Calculated properties

According to DFT (r2SCAN), a neutral Si-on-Nb antisite in NbSi4C5 (R3m) (40-atom cell, from the pure elements) has a ΔE_f of -0.6 eV. According to DFT (PBEsol), a lithium atom occupying a gallium lattice site (Li_Ga) (site 4 of 4) in Ga7Al3 intermetallic (P-1) (1 out of 28) (remark: doubtful: the cells may differ in a second way, such as a distortion that only some of them made, so their differences needn't come from the stated change) has an average DOS within approximately ±0.4 eV of the Fermi level of 0.364 states/eV per atom.